Calculated properties

the reaction SiCl4* → SiCl3* + Cl* on Si-terminated tetragonal MoSi2(112) precovered with 16.9 Si per nm², 1.24 nm² cell; harmonic transition-state theory on RPBE//rev-vdW-DF2 (remark: the surface itself rearranges; the layer rearranges into a lower form than its reference; the layer has a lower arrangement that the search missed; counts from the reactant's rearranged layer; DFT didn't follow the whole path; may be too fast, as any rise to the separated fragments isn't counted; the reactant is unbound in this method, so this means little); decadic logarithm of the forward rate coefficient in s⁻¹ at 200 °C 9.2; decadic logarithm of the forward rate coefficient in s⁻¹ at 300 °C 9.7; decadic logarithm of the forward rate coefficient in s⁻¹ at 400 °C 10.1
Cl-covered Ge(001)-2×1, neutral Se atom on Ge's site, 1.28 nm² cell; HSE06-D3(BJ)//r2SCAN+rVV10 (remark: r2SCAN+rVV10 missed its lab check; includes a rearrangement of the surface; other bonds change too); segregation energy to the first (top) atomic layer from the 9th (negative = energetically favored) -1.34 eV
reaction AlH(CH3)2* → Al(CH3)2* + H* on Al-terminated RuAl(100) precovered with 2.5 acac per nm², 1.61 nm² cell, acac: acetylacetonate; RPBE//rev-vdW-DF2 (remark: the barrier may be too high, as the path starts above the reactants' lowest state; the layer rearranges into a higher form than its reference, and a lower one may exist; the clean surface's cell may differ in width); transition-state energy relative to that on the clean surface, both referenced to the gas phase 1.35 eV
HfO2/SiO2/strained-Si0.75Ge0.25(001) stack (Si in-plane lattice parameter), Si atom (bonded to 1 H at 1.48 Å, 2 Si at 2.34 to 2.36 Å and 1 Ge at 2.39 Å; bonded to the added H; 1.5 Å into the Si0.75Ge0.25 from the Si0.75Ge0.25/SiO2 interface at the channel's upper face) at a Si vacancy with added 3 H (charge 0; spin moment 1 μB; 2.9 Å into the Si0.75Ge0.25 from the Si0.75Ge0.25/SiO2 interface at the channel's upper face) in a stack; r2SCAN ΔSCF on HSE06 geometries (remark: atoms' shifts narrowly missed their lab check; one small model of the interface; the alloy is an ordered stand-in; the mean of any spin-split line; the frozen core made Si's shifts 12% too large in test molecules); change in the same atom's Si 2p binding energy on introducing the defect -0.06 eV
otherwise H-covered InN(0001), reaction C2H5* → C2H5(g) (desorption of a radical) at a surface In atom, H on three top atoms in four, a neighbouring In bears H, 1.30 nm² cell; RPBE//r2SCAN+rVV10 (remark: not checked against measurements); ΔE_des 1.47 eV
one Ga adatom on a θ-TaN(0001) slab whose next N layer is wholly NH; transition-state theory on rev-vdW-DF2 (remark: the same calculation in r2SCAN+rVV10 missed its lab check on barriers; an idealized termination; only a scale, as the barrier is under 3 kT); jump rate per path along the easiest diffusion direction at 250 °C 1.7e+11 s⁻¹; jump rate per path along the easiest diffusion direction at 400 °C 3.2e+11 s⁻¹
uncovered monoclinic ZrO2 (-111), ligand transfer O* + TiF4 → O-TiF3* + F*, which hands F to a top Zr atom (originally bonded to 6 O), 1.33 nm² cell; ωB97M-V//r2SCAN+rVV10 (remark: not checked against measurements; the ligand ends on another atom); E_rxn at the lowest-energy site found, separated reactants → product -3.19 eV
bilayer of GaSe-type GaInTe2 (Te-Ga-In-Te from the bottom) with its upper layer shifted 1/6 of the cell's long diagonal from AbbA AccA stacking, sites lettered from the bottom, anions in capitals, AbbA BaaB is at 1/3; r2SCAN+rVV10 (remark: not checked against measurements); ΔE w.r.t. AbbA BaaB stacking 56.53 meV per unit cell; interlayer spacing d (between the facing atomic planes) 3.931 Å; electrostatic potential of the top vacuum region relative to the bottom one -215.9 mV
V_Si near the SiO2/Si(111) interface, 4.0 Å into the Si from interface 1, at a site bonded to 4 Si, Fermi level at the VBM of Si, against Si; HISS (remark: one site in one model; not checked against measurements); defect formation energy E_f for q = 0 4.59 eV
1T-HfS2, nickel interstitial, with the pure elements as reservoirs; DFT-HSE06 (remark: a lower state may be missing; a hybrid suits this metal reservoir poorly; not checked against measurements); defect formation energy at mid-gap -0.79 eV; stable charge state q at midgap EF 2 e; formation energy (charge +2, Fermi level at VBM) -2.66 eV; formation energy (charge +1, Fermi level at VBM) -1.39 eV; formation energy (charge 0, Fermi level at VBM) -0.04 eV
initially bare Ag(111), after adsorbing 6.9 H per nm², 0.86 nm² cell; rev-vdW-DF2//r2SCAN+rVV10 (remark: r2SCAN+rVV10 missed its lab check on level shifts); work function 4.91 eV; change in surface work function compared with the surface before modification 0.17 eV
Si [#227], interstitial Mg at the perfect screw dislocation, Burgers vector 1/2⟨110⟩, line along ⟨110⟩, core structure: glide set, reconstructed with a double period, one defect per 15.4 Å of line; DFT-r2SCAN (remark: this method missed its lab check; the clean core has a lower form, which was corrected for; an electronic state is unsure); defect–dislocation binding energy at midgap EF, q = +1 at the core and q = +2 in the bulk, positive for attraction 1.25 eV; defect–dislocation interaction energy at defect charge q = +2, with attraction counted as positive 1.06 eV; defect–dislocation interaction energy at defect charge q = +1, with attraction counted as positive 1.44 eV
gas-phase conversion of ReF6 to Re(CH3O)F5 via protonolysis by CH3OH with release of HF; transition-state theory with Eckart tunneling on r2SCAN-D4//ωB97X-D3(BJ) (remark: the same calculation in ωB97M-V missed its lab check on rates; strong spin-orbit coupling is left out); log10 of the high-pressure-limit rate constant (cm³ molecule⁻¹ s⁻¹) at 100 °C -18.2; log10 of the high-pressure-limit rate constant (cm³ molecule⁻¹ s⁻¹) at 200 °C -17.4; log10 of the high-pressure-limit rate constant (cm³ molecule⁻¹ s⁻¹) at 300 °C -16.8; log10 of the high-pressure-limit rate constant (cm³ molecule⁻¹ s⁻¹) at 400 °C -16.4
amorphous phase of In-Ga-Zn-O with 10:1:1 cation stoichiometry, O atom (bonded to 4 In; 2.52 Å from the defect) at interstitial H (charge -1; as H on metal; nearest metals In at 1.8 Å, Ga at 2.3 Å, In at 2.9 Å, In at 2.9 Å and In at 3.7 Å); LAK on r2SCAN geometries (remark: such values missed their lab check; a learned potential made the glass; usually not the lowest form at this charge; the sign means little, as η is near 1); C_Q(¹⁷O) -3.31 MHz
MoCl5 on a-Al2O3 with 7.2 F per nm², coverage 0.90 per nm², intact; rev-vdW-DF2//r2SCAN+rVV10 (remark: not checked against measurements; one small patch, and a learned potential made the glass; the surface is metastable, as it has a lower form; at best metastable, as a reacted form is lower in r2SCAN+rVV10); adsorption energy, defined as E(adsorbate/surface) − E(surface) − E(free adsorbate) -1.24 eV
CH2CH2C(O)CHCCCH adsorbed on Ir(100); optB88-vdW//rev-vdW-DF2 (remark: the same calculation in rev-vdW-DF2 missed its lab check); formation energy referenced to gas-phase CH4, H2O and H2 6.38 eV
pristine (110) surface of rutile TiO2, ordered monolayer of the sulfonic acid C8H18O3S (R-SO3H → RSO3* + H*, R = octyl, H* on a surface anion), 2.61 molecules per nm², 1 per cell; BEEF-vdW on rev-vdW-DF2 geometries (remark: this kind of calculation missed its lab check; sensitive to the slab's thickness; such changes were mostly too negative); change in work function after coating, taken as the vacuum-level step with band bending neglected -0.99 eV
atomic F adsorbed on Al-terminated γ-TiAl(110) precovered with 21.2 F per nm², 1.37 nm² cell; rev-vdW-DF2 (remark: the surface itself rearranges; an adsorbed state may be short-lived; the layer has a lower arrangement that the search missed; may include a further rebuilding of the surface; the layer is metastable); net Bader charge of the adsorbate -0.88 e; adsorption-induced work function shift Δφ -0.46 eV; highest harmonic wavenumber of the adsorbate 451 cm-1
w-AlN, complex formed by beryllium incorporated on the aluminum sublattice and zinc incorporated on the aluminum sublattice, charge +1, spin 3/2, about Cs symmetry, nucleus: N with 3 Al at 1.90 to 1.93 Å and 1 Zn at 2.11 Å, 5.29 Å from the atom with the most spin; DFT-HSE06 (remark: a lower, rearranged state exists; a state with opposed spins is lower; the ground state is unsure); atomic p spin population ρp (PAW sphere) 0.373 electrons
amorphous phase of In-Ga-Zn-O with 1:3:2 cation stoichiometry, O atom (bonded to 3 Ga; 3.86 Å from the defect) at interstitial H (charge -1; as H on metal; nearest metals Zn at 1.6 Å, Ga at 1.9 Å, Ga at 2.7 Å, Zn at 2.7 Å and Zn at 3.6 Å); HSE06 on r2SCAN geometries (remark: such values missed their lab check; a learned potential made the glass; usually not the lowest form at this charge); C_Q(¹⁷O) 5.64 MHz
amorphous HfO2 film on amorphous In2O3, In atom (bonded to 4 O at 2.02 to 2.34 Å and 1 N at 2.17 Å; bonded to the added N; 2.2 Å into the amorphous In2O3 from the interface) at an O vacancy with 2 N in place of 2 O beside it (charge +3; spin moment 1 μB; 1.0 Å into the amorphous In2O3 from the interface) in a stack; HSE06 ΔSCF (remark: atoms' shifts narrowly missed their lab check; one small model of the interface; the mean of any spin-split line; includes a wider rearrangement of the stack; an unsure alignment; atoms move off their sites; the defect has rebonded away from its first site); change in the same atom's In 3d binding energy on introducing the defect 0.43 eV
amorphous phase of In-Ga-Zn-O with 2:1:3 cation stoichiometry, O atom (neighbours Ga at 1.79 Å (which has 4 O), In at 2.15 Å (6 O), In at 2.16 Å (6 O); 3.67 Å from the defect) at an O vacancy (charge 0; the missing O was bonded to 1 In and 2 Zn; nearest metals In at 1.2 Å, Zn at 2.3 Å, Zn at 2.4 Å, In at 3.0 Å and Zn at 3.1 Å); LAK with a full core hole on r2SCAN geometries (remark: such values missed their lab check; a learned potential made the glass; includes a lasting rearrangement of the glass); O K-edge XAS onset shift vs. the same atom in the defect-free structure -0.37 eV; O K-edge absorption centroid shift relative to the same atom without the defect -0.02 eV
hexagonal GaN, potassium incorporated on the gallium sublattice, charge 0, spin 1, about Cs symmetry, nucleus: N with 4 Ga at 1.92 to 1.96 Å, 2.84 Å from the atom with the most spin, mean of 2 alike; PBEsol on HSE06 geometries; ¹⁴N Fermi contact hyperfine constant 1.37 MHz; axial part b of the ¹⁴N hyperfine interaction (A∥ = a_iso + 2b) 1.39 MHz; ¹⁴N nuclear quadrupole coupling constant -0.17 MHz; integrated spin magnetization in the atom's Voronoi volume 0.051 electrons
(100)-oriented MgO with a clean surface, ligand transfer O* + TiF4 → O-TiF3* + F*, which hands F to a top Mg atom (originally bonded to 5 O), 1.41 nm² cell; RPBE//r2SCAN+rVV10 (remark: not checked against measurements); reactant adsorption energy before reaction (negative means binding) -0.82 eV; reaction energy with the separated reactants as the zero of energy 0.75 eV
beryllium at the coincidence interface joining Cu(111) to bcc Ta(110), one solute atom per 0.78 nm², matched at 14:10 surface cells, rotated by 10.2°, Ta strained by 3.1% and -2.7%; RPBE (remark: the same calculation in r2SCAN missed its lab check; an idealized interface, with no sites tried inside the Ta; the conductor would break within itself first); Rice-Wang ΔW_sep per solute, solute retained on the cleaved Cu surface (< 0 embrittling) 0.22 eV
amorphous In-Zn-O with In:Zn = 5:1, In atom (bonded to 5 O; to 6 O without the defect; 2.40 Å from the defect) at an O vacancy (charge 0; the missing O was bonded to 3 In and 1 Zn; nearest metals In at 2.1 Å, Zn at 2.1 Å, In at 2.1 Å, In at 2.4 Å and In at 3.8 Å); HSE06 on r2SCAN geometries (remark: such values missed their lab check, which had only other elements; a learned potential made the glass; it may ionize in a larger cell); ¹¹⁵In quadrupolar coupling constant C_Q 244 MHz
slab model of the orthorhombic Pca21 Hf0.5Zr0.5O2 (010) surface (free-standing, 6 cation layers), polar axis c, Hf and Zr in alternate planes, with 1 NH3 taken up on each face per 27 Å² cell; one-shot HSE06 on r2SCAN+rVV10 orbitals and geometries (remark: not checked against measurements; the bare film is only metastable); adsorption energy per NH3 relative to the bare film (negative if favorable) -1.367 eV
(0001) face of graphite, recoil ejection of C from the surface, kick along the outward normal to the C atom, which has 3 C-C bonds to the surface and is outermost, 1.30 nm² cell at 0 K; RPBE on r2SCAN geometries (remark: the same calculation in r2SCAN missed its lab check on differences between elements' cohesive energies); single-point removal energy of neutral C with no geometry optimization 15.36 eV
adsorbate-free Cu(100) surface, ordered monolayer of the phosphonic acid C6H6F9O3P (R-PO(OH)2 → RPO3H* + ½ H2, R = 1H,1H,2H,2H-perfluorohexyl), 3.16 molecules per nm², 1 per cell; rev-vdW-DF2; tail gauche bond count 0 per cell; average number of molecule–surface bonds 4 per molecule; average distance from the adsorbate's O to the surface Cu atoms it is bonded to 2.17 Å
Al diffusion along the coincidence interface of Rh(111) with Si-terminated 3C-SiC(111), matched at 4:3 surface cells, rotated by 30°, SiC strained by 0.7% and 0.7%; DFT-r2SCAN (remark: this method missed its lab check; an idealized interface); segregation energy relative to the most stable site in bulk Rh (negative = favourable) -0.07 eV
solution-phase reaction Br2 + Zn(OH)(TeH)(H2O)2 → TeHBr + ZnBr(OH)(H2O)2 (solvent: water), undissociated molecules at 1 mol/L in pure water, no explicit solvent; r2SCAN-D4/SMD//B3LYP-D4 (remark: checked against only a few measurements); ΔG at 25 °C -167.7 kJ mol⁻¹
(101)-oriented alpha-cristobalite SiO2 with 4.9 Q3 Si-OH surface sites per nm², band of the Si-O stretch of OH bonded to Si and Zn (one mode per cell) at the reacting site after the step Zn-O-H* + Hf(NMe2)4 → Zn-O-Hf(NMe2)3* + HNMe2 (earlier: ZnMe2 binds at O-H and loses Me as CH4, then H2O replaces the grafted group's Me with OH, releasing CH4), 1.6 nm² cell; r2SCAN+rVV10 (remark: such values missed their lab check in r2SCAN+rVV10; the product may have lower forms); harmonic normal-mode frequency 852 cm-1; harmonic wavenumber ν̃ of the deuterated analogue (D instead of H) 854 cm-1